Calculated properties

| formula | case | theory | remark | core-level N 1s binding-energy shift (relative to N bonded to 2 C and Hf in gaseous Hf(NEt2)4) [eV] |
|---|---|---|---|---|
| α-cristobalite SiO2(101) with 4.9 single silanols per nm² | N atom (in C12H29HfN3; bonded to 2 C and Hf; N-C 1.46 Å, N-Hf 2.02 Å; one of 2 alike) of the adsorbed product of the step O-Hf(NEt2)3* + H → O-Hf(NEt2)2(NEtCHMe)* + H2 (earlier: Hf(NEt2)4 binds at O-H and loses NEt2 as HNEt2), coverage 0.61 per nm² | HSE06 ΔSCF on r²SCAN+rVV10 geometries | not checked against measurements; the product may have lower forms | 0.17 |